{"compound": "Sr3Zn2Sb4", "space_group": "No. 12", "method": "r²SCAN+rVV10", "solar absorptivity of the opaque material [%]": 64, "daylight transmission at 10 nm thickness [%]": 32, "width of the photon-energy range with hyperbolic dispersion [eV]": 0.21, "mean ε2 over 800–2500 nm (interband only, no Drude term)": 2.2}
{"compound": "K3NaOs2O9", "space_group": "No. 194", "method": "r2SCAN", "solar absorptivity of the opaque material [%]": 77, "daylight transmission at 10 nm thickness [%]": 90, "mean ε2 over 800–2500 nm (interband only, no Drude term)": 4.0}
{"compound": "Ba2PtSn", "space_group": "P21/m", "method": "r2SCAN", "solar absorptivity of the opaque material [%]": 57, "daylight transmission at 10 nm thickness [%]": 39, "width of the photon-energy range with hyperbolic dispersion [eV]": 0.00, "mean ε2 over 800–2500 nm (interband only, no Drude term)": 18}
{"compound": "GeS", "space_group": "No. 51", "method": "r²SCAN+rVV10", "solar absorptivity of the opaque material [%]": 76, "daylight transmission at 10 nm thickness [%]": 83, "width of the photon-energy range with hyperbolic dispersion [eV]": 0.00, "mean ε2 over 800–2500 nm (interband only, no Drude term)": 4.9}
{"compound": "Ti2TeS3", "space_group": "No. 6", "method": "r²SCAN+rVV10", "solar absorptivity of the opaque material [%]": 59, "daylight transmission at 10 nm thickness [%]": 42, "width of the photon-energy range with hyperbolic dispersion [eV]": 0.00, "mean ε2 over 800–2500 nm (interband only, no Drude term)": 14}
{"compound": "BaMgAs2", "space_group": "No. 42", "method": "r²SCAN+rVV10", "solar absorptivity of the opaque material [%]": 67, "daylight transmission at 10 nm thickness [%]": 64, "width of the photon-energy range with hyperbolic dispersion [eV]": 0.00, "mean ε2 over 800–2500 nm (interband only, no Drude term)": 8.1}
{"compound": "Ba3SnBr2", "space_group": "No. 71", "method": "r²SCAN+rVV10", "solar absorptivity of the opaque material [%]": 72, "daylight transmission at 10 nm thickness [%]": 55, "width of the photon-energy range with hyperbolic dispersion [eV]": 0.00, "mean ε2 over 800–2500 nm (interband only, no Drude term)": 6.9}
{"compound": "PuCo2Si2", "space_group": "I4/mmm", "method": "r2SCAN", "solar absorptivity of the opaque material [%]": 45, "daylight transmission at 10 nm thickness [%]": 27, "width of the photon-energy range with hyperbolic dispersion [eV]": 0.00, "mean ε2 over 800–2500 nm (interband only, no Drude term)": 37}